Task: estimate the r2SCAN+rVV10 result for Si2Cl6 adsorbed on a-SiO2 with an OH site density of 4.1 sites/nm² (surface cell area 1.45 nm²) (remark: one patch of a glass that a learned potential made; the slab has a lower form).
Answer: adsorption-induced dipole moment per cell, positive if its positive end points away from the surface 0.04 e Å, adsorption-energy ZPE correction 0.02 eV and ΔS_ads (harmonic, 250 °C, 1 bar) -174 J/(mol K)

Q: What does r2SCAN+rVV10 give for trimethoxy(propyl)silane adsorbed on pristine Ru(0001) (surface cell area 1.01 nm²)?
A: The adsorption-induced dipole moment per cell, positive if its positive end points away from the surface is 0.88 e Å, the change in work function upon adsorption is -1.59 eV, the adsorption-energy ZPE correction is 0.01 eV and the ΔS_ads (harmonic, 250 °C, 1 bar) is -233 J/(mol K).

Q: What does r2SCAN+rVV10 give for butanoic acid adsorbed on amorphous Si3N4 with 4.3×10¹⁴ cm⁻² NH2 and 4.3×10¹⁴ cm⁻² NH (surface cell area 1.16 nm²) (remark: one patch of a glass that a learned potential made; the slab has a lower form)?
A: The adsorption-induced dipole moment per cell, positive if its positive end points away from the surface is -0.25 e Å, the adsorption-energy ZPE correction is 0.04 eV and the ΔS_ads (harmonic, 250 °C, 1 bar) is -191 J/(mol K).